First-principles data

FeGa (No. 221); HISS; density of states within about 0.2 eV of the Fermi energy 0.398 states/eV per atom; spin polarization near EF -52.01 %
LiYTe2 (No. 166); PET-OMAD-S (machine-learned potential); V/N 27.5 A^3/atom
Fe2Rh (No. 227); HSE06; lowest zone-center optical phonon frequency (negative if imaginary) -57.15 1/cm
BaSrHgSb2 (No. 36); HSE06; calculated smallest valence-to-conduction band gap at the same k-point 0.581 eV; directional harmonic mean hole mass ⟨1/mh*⟩⁻¹ 0.179 m_0
CaLaBiTe (R3m); HSE06; calculated band-gap energy 0.71 eV
Hg3Bi2I2 (No. 2); r²SCAN+D3(BJ); formation energy -0.24 eV per atom
TaTiMn (Imma); PBEsol (remark: doubtful: it relaxed to a cell whose proportions differ from the given one's by over 8%); Debye temperature from elastic constants 377.9 K
Hf2ZrWN4 (P3m1); MACE-MPA-0 (machine-learned potential); bulk modulus B0 247 GPa